Computed values

DFT (r2SCAN) gives BaTa4O6 (barium tantalum oxide) in P4/mmm a unit-cell edge length a of 4.183 Å and a c lattice constant of 8.180 Å.
TM predicts that a lead dopant on an aluminum site (Pb_Al) (site 3 of 4) in intermetallic TiCo2Ni3Al4 in P4mm (substitution level 1/16) has a DOS within ~0.4 eV of E_F of 0.681 states/eV per atom.
DFT (PBEsol) predicts that In substituting for Mg in MgC2 in P42/mnm (1 in 16) (remark: doubtful: the cell's symmetry or starting geometry may have kept it from a lower structure) has a substitutional energy of 2.78 eV.
SevenNet-l3i5+D3(BJ) (machine-learned potential) predicts that RbNaPtC6N6 in P312 has a VRH shear modulus G of 6.04 GPa, a Young's modulus (Voigt–Reuss–Hill average) of 16.21 GPa, a Γ-point frequency of the computational cell's topmost phonon branch of 2254 cm-1, a formation energy referenced to the P-31m phases of Na2PtC6N6 and Rb2PtC6N6 of 10.61 meV per atom, a Poisson's ratio (Voigt–Reuss–Hill average) of 0.342 and a v_L (polycrystal) of 3.135 km/s.
PET-OMat-S (machine-learned potential) gives Zr substituting for Ti in Rb2Cu2TiS4 in P42/mcm (1 in 4) a substitutional energy of -0.05 eV.
HSEsol gives the (1 1 0) face of intermetallic Co2ZnAl3 in P4/mmm (film thickness 8.1 Å) (remark: doubtful) a work function φ of 4.63 eV.
DFT (r2SCAN) predicts that the (100) surface of HfNbAu in P4/nmm (6.8 Å film) has a specific surface energy of 2.25 J/m2.
DFT (LDA) predicts that the neutral aluminum vacancy (V_Al) in NaTl2AlF6 (sodium thallium aluminum fluoride) in Fm-3m (40-atom supercell, referenced to the pure elements) (remark: doubtful: it includes the strain energy of another functional's geometry) has a defect formation energy of 12.89 eV.
B1WC predicts that a chlorine dopant on an oxygen site (Cl_O) (site 4 of 6) in VO3 (vanadium oxide) in C2/m (substitution level 1/24) (remark: doubtful: a missing or small moment may come from starting with too little spin, or none) has a total magnetic moment per cell of 3 μB.
PET-OMat-S (machine-learned potential) gives a nickel dopant on a copper site (Ni_Cu) (site 4 of 5) in intermetallic CoCu7 in P2/m (substitution level 1/28) a substitutional energy of -0.06 eV.
DFT (PBEsol) predicts that the (11-20) face of Rb2K2CdP2 (rubidium potassium cadmium phosphide) in R-3m (film thickness 14.5 Å) has a specific surface energy of 0.27 J/m2.
PET-MAD-S 1.6 (machine-learned potential) gives Ba3SrZn8Al2Sn6 in Fmm2 an enthalpy of formation of -0.43 eV per atom.
optB88-vdW gives the neutral palladium vacancy (V_Pd) in hexagonal PdTe (Te-rich case, periodic cell with 32 atoms) (remark: doubtful: it includes the strain energy of another functional's geometry) a defect formation energy of -0.22 eV.
DFT (PBEsol) gives a neutral Ge interstitial in Ca5Ge3 in I4/mcm (32-atom cell, Ge-rich) a defect formation energy of 0.54 eV.
DFT (r2SCAN) predicts that a chromium dopant on a titanium site (Cr_Ti) (next to 10 Pd and 4 Ti) in intermetallic Ti3Pd5 in P4/mmm (substitution level 1/12) has a unit-cell edge length a of 3.276 Å, a c lattice constant of 11.46 Å, a ⟨d_NN⟩ (dopant site, 14-fold coordination) of 2.911 Å and a volumetric strain based on volume per atom of -0.220 %.
DFT (PBEsol) predicts that Cd substituting for In (site 1 of 2) in CrAu12In3 in P4/mmm (1 in 6) has a substitutional energy of -0.10 eV.